Simulation summary

r²SCAN predicts that YIrAl₄Si₂ (yttrium iridium aluminum silicide) (space group P4/mmm) has a width of the hyperbolic frequency range of 0.00 eV and an avg. Im ε_inter for λ from 800 to 2500 nm of 34. r²SCAN predicts that intermetallic Ta₁₄WRu (space group Cmmm) has a ρλ product along the least favorable axis of 13.8 ×10⁻¹⁶ Ω m². r2SCAN+rVV10 predicts that Y₄SiTeSe₂ (space group P2/m) has a free-carrier plasma energy without interband screening of 3.87 eV, a minimum unscreened ħω_p over polarizations of 3.17 eV, an energy of the lowest plasmon mode of 16.38 eV, a total solar absorptance of an opaque surface of 59 %, a visible transmittance T_vis at a film thickness of 10 nm of 50 % and a width of the hyperbolic frequency range of 0.00 eV. r2SCAN+rVV10 predicts that BaDyCuTe₃ (barium dysprosium copper telluride) (space group Cmcm) has an electron effective mass for density of states calculations of 0.55 mₑ, a CB effective density of states at room temperature of 1e+19 cm⁻³, an energy distance from the lowest conduction band to the next of 0.42 eV, a hole effective mass of 0.46 mₑ, a mdh* of 0.52 mₑ and a valence-band effective DOS at room temperature of 9.4e+18 cm⁻³.